Computed values

rigid-ion Morse (force field) run on akimotoite (magnesium metasilicate), +2% uniaxial deformation along [0001] finished: E_strained − E_unstrained = 3.707 meV per atom, uniaxial stress (+ tensile, − compressive) = 6.383 GPa
AM05 run on SnGe₂Se₃ in P-3m1, trigonal finished: V/N = 23.1 Å^3/atom
DFT-PBE run on YSc in P-6m2, +2.4% biaxial strain in the (0001) plane, other dimensions held finished: lowest optical phonon frequency at Γ (imaginary shown as negative) = 112.9 1/cm
PW91 run on AlInO₃ in Cm, monoclinic, under uniaxial strain of -2.25% in the [001] direction, other dimensions fixed (remark: doubtful) finished: harmonic mean of the directional hole effective masses = 5.438 m_e
GFN1-xTB (tight binding) run on PbSiGe6 in Amm2, -0.8% uniaxial strain along [010] finished: calculated energy gap = 0.00 eV
DFT-PBEsol run on four-layer hexagonal barium ruthenium trioxide, +3% (0001) biaxial strain finished: relative change in the (0001) interplanar spacing = -1.776 %
DFT-PBE run on SnCs₂ClI₅ in I4mm, tetragonal, at 2 GPa finished: (V − V0)/V0 = -15.28 %
DFT-PBE run on InGaCdO4 in R3m, on the lattice of InGaZnO4 finished: calculated direct band gap = 0.986 eV
DFT-r2SCAN run on FeTeSe in Pmn2₁, orthorhombic finished: compression modulus = 108 GPa
MACE-MPA-0 (machine-learned potential) run on Mg3Au3GaSb in R3m finished: elastic stiffness c11 = 49.94 GPa, elastic stiffness c12 = 91.79 GPa, elastic stiffness c13 = 30.08 GPa, elastic stiffness c33 = 66.29 GPa, elastic stiffness c44 = -47.39 GPa
PET-MAD-S 1.6 (machine-learned potential) run on ordered Ge₂.₅Si₀.₅N₄ in F-43m, cubic finished: compression modulus = 255 GPa
WC run on GeSiO4 in Cmmm, -3% biaxial strain in the (001) plane finished: calculated direct band gap = 3.323 eV
PET-MAD-S 1.6 (machine-learned potential) run on Ta₅ZrCN₅ in P3m1, trigonal finished: V/N = 10.9 Å^3/atom
rVV10 run on ReMoS₃Se in Pm, monoclinic finished: electronic DOS in a window of about ±0.2 eV centered on the Fermi energy = 0.533 states/eV per atom
DFT-r2SCAN run on MnCdSe₂ in Cm, monoclinic, +1.5% uniaxial deformation along [001] finished: magnetic moment = 0.00 Bohr magnetons per atom
PBE+D3(BJ) run on VSn4S9Se in P3m1, -2.4% biaxial strain in the (0001) plane finished: V/N = 21.0 Å^3/atom